DFT results

| formula | space group | case | measured | theory | remark | result |
|---|---|---|---|---|---|---|
| As3Ga2In4P3 | P3m1 | - | - | r2SCAN | - | directional harmonic mean hole mass ⟨1/mh*⟩⁻¹ 0.110 m_0; GH 35.57 GPa; E_VRH 90.59 GPa; C11 118.7 GPa; C12 41.67 GPa |
| Sr3Al3Si2NbO14 | P321 | - | - | LDA | doubtful | directional harmonic mean hole mass ⟨1/mh*⟩⁻¹ 2.706 m_0 |
| PbZrSn2O7 | P21/m | - | - | r2SCAN | - | directional harmonic mean hole mass ⟨1/mh*⟩⁻¹ 1.895 m_0 |
| AuLaO2 | Pnnm | +0.5% biaxial strain in the (010) plane | - | PBEsol | doubtful | directional harmonic mean hole mass ⟨1/mh*⟩⁻¹ 0.975 m_0 |
| Na3NbO8 | I-42m | - | - | r2SCAN | doubtful | directional harmonic mean hole mass ⟨1/mh*⟩⁻¹ 4.863 m_0 |
| CdK2SiTe4 | Fmm2 | +2.25% biaxial strain in the (010) plane, other dimensions held | - | r2SCAN+rVV10 | - | directional harmonic mean hole mass ⟨1/mh*⟩⁻¹ 0.636 m_0; strain-induced change in total energy 5.549 meV atom⁻¹; mean biaxial stress (tension positive) 1.162 GPa |
| AlAsGaSb | Pmc21 | - | - | SCAN | - | directional harmonic mean hole mass ⟨1/mh*⟩⁻¹ 0.125 m_0 |
| Al2BaO6Ti | R32 | - | - | SCAN | - | directional harmonic mean hole mass ⟨1/mh*⟩⁻¹ 1.034 m_0 |
| C11H7N | P21 | +0.75% biaxial strain in the (001) plane | - | r2SCAN+D4 | - | directional harmonic mean hole mass ⟨1/mh*⟩⁻¹ 2.961 m_0; strain-induced change in total energy 0.070 meV atom⁻¹; mean biaxial stress (tension positive) 0.129 GPa |
| BeOsSi | I4mm | - | - | mBJ | doubtful | directional harmonic mean hole mass ⟨1/mh*⟩⁻¹ 0.188 m_0 |
| BaCl5ILiSb | P1 | - | - | TASK | doubtful | directional harmonic mean hole mass ⟨1/mh*⟩⁻¹ 1.940 m_0 |
| LaCr2AlO6 | R3 | - | - | r2SCAN | not the ground state; doubtful | directional harmonic mean hole mass ⟨1/mh*⟩⁻¹ 3.720 m_0 |
| orthorhombic bismuth(III) selenide | Pnma | +1.5% uniaxial strain along [010], other dimensions held | unstrained Bi2Se3 (R-3m): hole mass = 0.12 m_e | r2SCAN | - | directional harmonic mean hole mass ⟨1/mh*⟩⁻¹ 0.558 m_0; strain-induced change in total energy 1.417 meV atom⁻¹; σ (uniaxial, tension positive) 1.062 GPa |
| AlB4N5 | I-4m2 | -1% biaxial strain in the (100) plane | - | r2SCAN | - | directional harmonic mean hole mass ⟨1/mh*⟩⁻¹ 0.944 m_0; strain-induced change in total energy 4.066 meV atom⁻¹; mean biaxial stress (tension positive) -9.318 GPa |
| Cd4Mg2SeTe5 | Cm | - | - | mBJ | - | directional harmonic mean hole mass ⟨1/mh*⟩⁻¹ 0.384 m_0 |
| C6H4ClNO2 | P-1 | at 3 GPa | - | LDA | - | directional harmonic mean hole mass ⟨1/mh*⟩⁻¹ 1.825 m_0 |
| O4Rb3Sb | Imm2 | on the lattice of Cs3SbO4 | - | SCAN | doubtful | directional harmonic mean hole mass ⟨1/mh*⟩⁻¹ 4.548 m_0 |
| Al7P6Sb | Cm | - | - | r2SCAN | - | directional harmonic mean hole mass ⟨1/mh*⟩⁻¹ 0.358 m_0 |
| AgGaS3Zn | Cm | +2% biaxial strain in the (001) plane, other dimensions held | - | HSE06 | doubtful | directional harmonic mean hole mass ⟨1/mh*⟩⁻¹ 1.144 m_0 |
| Hg2S4SeZn3 | I-4m2 | - | - | LDA | - | directional harmonic mean hole mass ⟨1/mh*⟩⁻¹ 0.230 m_0 |
| C14H16Cl2N2O6 | P-1 | at 2 GPa | - | HSE06+D3(BJ) | doubtful | directional harmonic mean hole mass ⟨1/mh*⟩⁻¹ 3.954 m_0 |
| tellurium tetraiodide (TeI4) | I41/amd | +2.25% uniaxial strain along [001], other dimensions held | - | LDA | doubtful | directional harmonic mean hole mass ⟨1/mh*⟩⁻¹ 1.418 m_0 |
| IrLiSnZr | F-43m | - | - | PBEsol | - | directional harmonic mean hole mass ⟨1/mh*⟩⁻¹ 0.657 m_0; GH 78.88 GPa; E_VRH 201.8 GPa; C11 220.8 GPa; C12 118.1 GPa |
| Ba4MgO5 | I4/m | - | - | BLYP | doubtful | directional harmonic mean hole mass ⟨1/mh*⟩⁻¹ 1.021 m_0 |